DFT results

Formula & Space group & System & Functional & d$_{NN}$(C–As) at q = +1 [Å] & C displacement from the ideal lattice site, charge state +1 [Å] & d$_{NN}$(C–As) at q = 0 [Å] & C displacement from the ideal lattice site, charge state 0 [Å] & d$_{NN}$(C–As) at q = -1 [Å] & C displacement from the ideal lattice site, charge state -1 [Å] \\
\hline
luzonite Ga$_{0.75}$Al$_{0.25}$As & No. 215 & aluminum-site carbon, alloy with ordered site occupancies & DD-RSH-CAM & 2.09 & 0.02 & 2.13 & 0.01 & 1.97 & 1.07 \\